Computed values

α-cristobalite SiO2(101) with a single-silanol density of 4.9 nm⁻², band of the bend of OH bonded to Hf (2 modes per cell) at the reacting site before the step Hf-O-H* + Ti(OMe)4 → Hf-O-Ti(OMe)3* + MeOH (earlier: HfCl4 binds at O-H and loses Cl as HCl, then H2O replaces the grafted group's Cl with OH, releasing HCl (three times)), 1.6 nm² cell | rev-vdW-DF2 (remark: such values missed their lab check in r2SCAN+rVV10; less sure, as it couples to atoms that were held) | mean harmonic wavenumber weighted by IR intensity: 636 cm⁻¹